DFT results

crystal  symmetry  system  theory  remark  result
Hf5GaSn3  P63/mcm  r2SCAN structure  HSE06 + Boltzmann transport with a constant mean free path  the same calculation in r2SCAN missed its lab check; so anisotropic that a polycrystal's value can lie far from the mean  effective carrier density derived from the magnitude of the averaged Hall coefficient at 295 K 2.25 ×10²² cm⁻³; carrier Hall mobility normalised to a mean free path of 1 nm at 295 K 1.34 cm²/(V s)
O interstitial in amorphous In-Ga-Zn-O (In:Ga:Zn = 1:1:4)  -  at a site where it rests at charge 0 as a peroxide ion, with O bonded to Zn at 2.09 Å, Zn at 2.48 Å, In at 2.58 Å, and O bonded to Zn at 2.07 Å, In at 2.20 Å, In at 2.23 Å, Fermi level at the conduction band minimum, against ½O2  DD-PBE0  a learned potential made the glass; not checked against measurements, and a related check on crystals missed; one site in one model  formation energy at charge 0 1.21 eV; formation energy at charge -2 -1.53 eV
outward diffusion of O at the Ni/Si-terminated NiSi(111) surface  -  axes b < a < c, the most weakly bound atom of an adsorbed layer of 5.2 O atoms/nm² (4 per cell), with the others left on the surface, from its most stable site up to 2.15 Å deep to that on the surface  RPBE on rescaled rev-vdW-DF2 geometries  not checked against measurements; the layer reconstructs the surface, and other reconstructions may be lower; the saddle leads to a state with a displaced host atom  overall barrier height excluding zero-point energy 0.49 eV
Si(100)-(2×1), with one H on each dimer atom  -  tetrakis(dimethylamido)hafnium adsorbed on a full inhibitor layer of butylphosphonic acid (bound by BuPO3H2 + H* → PC4H10O3* + H2; 5.1 per nm²), 1.18 nm² cell  r2SCAN+rVV10  not checked against measurements  molecular adsorption energy (negative if bound) -0.74 eV
aqueous cleavage of the B-N bond of B(OH)2-NHBH2 (a cluster model of boron nitride) by acid hydrolysis with H3O⁺  -  microsolvated by 3 extra waters, 1 mol/L etchant, associative route  DLPNO-CCSD(T)/CBS//B3LYP-D4 plus ωB97M-V/SMD solvation  this method missed its lab check; in ωB97M-V/SMD it lies below a neighboring minimum, so is no barrier from that side; probably too high, as the hydronium must stay beside the bond  Gibbs free energy of TS3 (B-N bond cleavage and H transfer) relative to the separated reactants at 25 °C 73.7 kJ mol⁻¹
CH<sub>2</sub>CHCO* → CHCHCO* + H* on Co(0001)  -  -  optB88-vdW//rev-vdW-DF2  not checked against measurements  surface reaction energy ΔE, each adsorbate in its own cell -0.08 eV
the gas-phase dissociative ionization e⁻ + AlH(SiH3) → AlH + SiH3⁺ + 2 e⁻  -  -  CCSD(T)//ωB97X-D3(BJ)  not checked against measurements  minimum energy thermochemically required for the reaction at 0 K 9.59 eV
reaction H<sub>2</sub>O<sub>2</sub> + Si(OH)(OSiH<sub>3</sub>)<sub>3</sub> → Si(OH)(OOH)(OSiH<sub>3</sub>)<sub>2</sub> + SiH<sub>3</sub>(OH) in aqueous solution  -  non-ionized species at 1 mol·L⁻¹ in pure water, solvent not modeled explicitly  r2SCAN-D4/SMD//B3LYP-D4  checked against only a few measurements  Gibbs free energy of reaction at 25 °C 26.4 kJ mol⁻¹
protolysis transition state (TaF<sub>5</sub> + (CH<sub>3</sub>)<sub>3</sub>CNH<sub>2</sub> → Ta((CH<sub>3</sub>)<sub>3</sub>CNH)F<sub>4</sub> + HF, gas phase)  -  on the S = 0 spin surface  ωB97X-D3(BJ)  -  abs(ν<sub>imag</sub>) 164 1/cm; Hirshfeld charge of the first reactant fragment -0.16 e
I atom adsorbed on the Cu(111) surface  -  -  rev-vdW-DF2  -  shortest interfacial I–Cu bond, adsorbate I to surface Cu 2.68 Å
amorphous Ta<sub>2</sub>O<sub>5</sub> with 4.7 OH per 100 Å² of surface  -  tetraisopropoxohafnium adsorbed, lateral cell area: 1.27 nm²  r2SCAN+rVV10  one patch of a glass that a learned potential made; the adsorbed molecule has a nearly broken bond; the slab has a lower form  adsorption-induced change in cell dipole moment, positive with the positive end outward 0.31 e Å; ZPVE contribution to the adsorption energy 0.18 eV; entropy change upon adsorption within the harmonic approximation, T = 250 °C, p = 1 bar -329 J/(mol K)
solid Os(C6H8)(C6H6) (C6H8 has SMILES C1=CCCC=C1)  -  molecular crystal, space group P212121, 4 formula units per primitive cell, hypothetical packing copied from the Ru analogue  rev-vdW-DF2  -  average osmium–carbon bond length 2.212 Å; shortest intermolecular d(H···H) 2.09 Å; shortest intermolecular C···H distance 2.73 Å; shortest intermolecular d(C···C) 3.53 Å; shortest intermolecular Os···C distance 4.25 Å
initially bare amorphous InGaZnO<sub>4</sub> slab with 6.0 O/nm² removed and 2 F added in place of each  -  reaction O(surface) + 2 HF(g) → 2 F(surface) + H2O(g), lateral cell area of 1.16 nm²  (RPA+rSE)@PBEsol//r2SCAN+rVV10  not checked against measurements; one patch of a glass that a learned potential made  mean ΔE<sub>rxn</sub> from zero up to this coverage -1.84 eV
4H-SiC  -  Sr<sub>Si</sub> defect, 4H, Si(k) site, q = -2  r²SCAN  -  off-center displacement of Sr 0.03 Å
gas-phase reaction Ru(Me-amd)2(CO)2 + NH3 → Ru(NH2)(Me-amd)(CO)2 + HMe-amd  -  Me-amd: N,N'-dimethylacetamidinato  transition-state theory on CCSD(T)//PBE0-D3(BJ)  not checked against measurements; the saddle lies below the separated products; the reactants first form a complex; the barrier from the reactants' complex may be much higher  log10 of the pseudo-first-order rate coefficient (s⁻¹) at 200 °C under 100 Pa of the co-reactant -4.9; log10 of the pseudo-first-order rate coefficient (s⁻¹) at 300 °C under 100 Pa of the co-reactant -2.3; log10 of the pseudo-first-order rate coefficient (s⁻¹) at 400 °C under 100 Pa of the co-reactant -0.5
reaction Ni(cyclo[CCHCHCHCH])(Cp)* → Ni(Cp)* + cyclo[CCHCHCHCH]* on Al/Ni-terminated NiAl(110)  -  -  harmonic transition-state theory on RPBE//rev-vdW-DF2  the saddle has no imaginary mode on a rigid slab  log10(k<sub>1</sub>/s⁻¹), forward step, T = 200 °C 9.1; log10(k<sub>1</sub>/s⁻¹), forward step, T = 300 °C 9.7; log10(k<sub>1</sub>/s⁻¹), forward step, T = 400 °C 10.1; log10 of the reverse rate constant in s⁻¹ at 300 °C, per site at unit coverages 7.4
vacuum-separated ZrO<sub>2</sub> (001) slab containing 2 cation planes and constructed from the non-centrosymmetric orthorhombic structure (space group Pca2_1)  -  polar c axis, OH⁻ groups added to the positive face and H⁺ ions to the negative face, 1 of each per 27 Å² surface cell  one-shot HSE06 on r2SCAN+rVV10 orbitals and geometries  this method missed its lab check; it may have no barrier to the lower form; sensitive to the arrangement of H; only metastable; the k-mesh can miss a band edge  bulk-referenced IP on the positive side of the polarization 7.67 eV; bulk-referenced IP on the negative side of the polarization 7.38 eV
AlN(0001) with three OH and one H<sub>2</sub>O per four surface Al atoms (one adsorbate on each)  -  band of the Al-O stretch of OH2 bonded to Al (mixed with the motion of the slab's own bonds; 2 modes per cell), lateral cell size 1.0 nm²  r2SCAN+rVV10  the slab has an unscreened polarization field; noisy force constants  ν̃_harm of the band's lowest-wavenumber component 599 1/cm; ω<sub>harm</sub> (highest mode of the band) 608 1/cm
zinc-blende SiGe  F-43m  Pd on Si's site, an ordered alloy, net spin 1 μB at charge -1 and 0 μB at charge -2  r²SCAN  the spin is unsure; one charge would lose its carrier to a band; the carrier changes its orbital on the way; such barriers missed their lab check, and real ones can be far lower  non-radiative electron-capture barrier by Marcus theory, starting from charge state -1 0.10 eV; hole capture barrier from Marcus theory (initial charge state -2) 1.88 eV
Pt single atom + V_S(top) in free-standing 1T-TiS<sub>2</sub> monolayer  -  -  rev-vdW-DF2 on r2SCAN+rVV10 geometries  the same calculation in r2SCAN+rVV10 missed its lab check  E<sub>bind</sub> at the most favourable binding site, free-atom reference, positive when bound 5.32 eV; saddle-point energy for passing through, measured from the free-atom limit -3.50 eV; energy at the global minimum site vs. adatom on the pristine sheet -0.66 eV; saddle-point energy for permeation through the sheet, relative to an adatom on the pristine sheet 1.16 eV
bare cubic TaN(100), distorted  -  surface Ta atom (bonded to H and 5 N; 0.5 Å below the adsorbate-free surface's top heavy atom) beside reacted EtCOOH (split into C3H5O2 (on Ta) and H (on Ta)), coverage 0.65 per nm²  PBEsol ΔSCF on r2SCAN+rVV10 geometries  its lab check passed, but had no case like this; the thin slab distorts; the surface is metastable, as it has a lower form; the slab is probably too thin, so it may be 0.4 eV off; its calibration, in a metal, may not carry over; other products may be lower  Ta 4f7/2 BE (vs. E<sub>F</sub>, one-point calibration to experiment) 23.58 eV
isolated neutral Ne–Cr atom pair  -  classical trajectories on the repulsive branch of the lowest potential curve found, at the stated c.m. energy  scalar-relativistic MP2  not checked against measurements  momentum-transport cross section for collisions at 100 eV 2.59 Å²; momentum-transport cross section for collisions at 300 eV 1.36 Å²; momentum-transport cross section for collisions at 1000 eV 0.654 Å²; momentum-transport cross section for collisions at 3000 eV 0.290 Å²
C  Fd-3m  Cl on C's site, in its lowest form at each charge  HSE  the spin is unsure  lowest eigenvalue of the elastic dipole tensor in charge state +1, with the Fermi level at the VBM (positive for lattice expansion) 22.2 eV; intermediate principal double-force moment of the defect (elastic dipole, positive = expansive), charge +1, Fermi level at the top of the valence band 37.1 eV; maximum eigenvalue of the elastic dipole tensor P<sub>ij</sub> for q = +1 and E<sub>F</sub> = E<sub>VBM</sub> (positive = expansive) 37.6 eV
Al(111) with 0.9 F per nm² on its terrace  -  etch step *AlF + *F → AlF2(g) (the Al is an adatom, and takes F from the terrace), 1.10 nm² cell  RPBE//r2SCAN+rVV10  not checked against measurements; the open-shell product is less sure; the saddle may be that of another motion  highest overall barrier between any state and a later state, with the desorption step counted 1.70 eV
gas-phase reaction TaF4(NiPr2) → TaF4(NHiPr) + propene  -  -  CCSD(T)//PBE0-D3(BJ)  not checked against measurements  ΔH_298K for the reaction 67.2 kJ mol⁻¹
hydroxylated (001) surface of monoclinic HfO<sub>2</sub> with 7.6 bridging OH groups per nm²  -  band of the symmetric Si-C stretch of CH3 bonded to Si (one mode per cell) at the reacting site after the step O-H* + SiMe3(NMe2) → O-SiMe3* + HNMe2, lateral cell size 1.1 nm²  rev-vdW-DF2  such values missed their lab check in r2SCAN+rVV10; the product may have lower forms  ω<sub>harm</sub> 603 1/cm
the reaction CH3C(CH2)(CH3)N* → CH3C(CH2)CH3* + N* on Mo(111)  -  -  harmonic transition-state theory on optB88-vdW//rev-vdW-DF2  the same calculation in rev-vdW-DF2 missed its lab check on barriers  log10(k<sub>1</sub>/s⁻¹), forward step, T = 200 °C 9.2; log10(k<sub>1</sub>/s⁻¹), forward step, T = 300 °C 10.0; log10(k<sub>1</sub>/s⁻¹), forward step, T = 400 °C 10.5; log10 of the reverse rate constant in s⁻¹ at 300 °C, per site at unit coverages 3.9
surface reaction Al(acac)I2(ads) → AlI<sub>2</sub>(ads) + acac(ads) on IrAl(110) with Al/Ir termination  -  acac: acetylacetonate  optB88-vdW//rev-vdW-DF2  the same calculation in rev-vdW-DF2 missed its lab check; the barrier may be far too high, as the path may not begin at the reactant's lowest pose; DFT didn't follow the whole path  barrier height from the adsorbed reactant to the transition state 0.96 eV; E<sub>TS</sub> − E(gas-phase reactant) -1.35 eV
aqueous-phase hydrolysis of the Si-Ge linkage by water in the SiH(SiH<sub>3</sub>)<sub>2</sub>-GeH<sub>3</sub> cluster representing SiGe  -  +3 explicit H2O, pure H2O, direct, no adduct  ωB97M-V/SMD//B3LYP-D4  this method missed its lab check; ωB97M-V's barriers for Ge and SiGe are far above those from measured etch rates  ΔG‡(25 °C, largest rise from reactants or any earlier minimum) 133.6 kJ mol⁻¹; log10 of the per-bond transition state theory rate in s⁻¹ at 25 °C in pure H2O -10.6
the intermediate in the aqueous oxidation of the Si-Ge bond of SiH2(GeH3)-GeH3 (a cluster model of SiGe) by H2O2 with NH3  -  3 further explicit waters, etchant at 1 mol/L, its parts already together, multistep oxidation; at this point: adduct  B3LYP-D4/C-PCM  -  Si–Ge distance to the leaving group 2.412 Å; new Si–O bond length 1.891 Å; ∠(new bond, bond to LG) 86 °
CsCl-type RuAl Σ3 (112)[1-10] symmetric tilt boundary with P replacing Al  -  1.15 solutes per nm² of boundary  GGA-PBEsol  not checked against measurements; the solute's site lies off the boundary plane  segregation energy from the same sort of site in bulk RuAl (negative if bound) at the most stable site 0.06 eV
transition state of the gas-phase oxidative addition Rh(C2H4)(acac) + Si2H6 → Rh(C2H4)(SiH3)2(acac)  -  singlet path; acac: acetylacetonate  ωB97X-D3(BJ)  -  abs(ν<sub>imag</sub>) 460 1/cm; r_Rh–H (extra reactant–reactant bond) 1.95 Å; Mayer bond order (MBO) of the additional Rh–H bond linking the reactants 0.20; Hirshfeld charge of the first reactant fragment 0.13 e